First-principles data

the reaction Mo((CH3)3CN)2Cl2(g) + 1/2 N2H4(g) → Mo(s) + 2 CH3C(CH2)CH3(g) + H2(g) + 3/2 N2(g) + 2 HCl(g) was studied in ωB97M-V with measured sublimation enthalpies (remark: this method missed its lab check), where its enthalpy of reaction at 298 K equals 0.42 eV.
Within ωB97M(2) with measured sublimation enthalpies, the reaction Ru(acac)3(g) + 3/2 H2(g) → Ru(s) + 6 C2H4(g) + 3 CO2(g) (acac: acetylacetonate) (remark: the same calculation in ωB97M-V missed its lab check) is found to have an enthalpy of reaction at 298 K of 2.34 eV.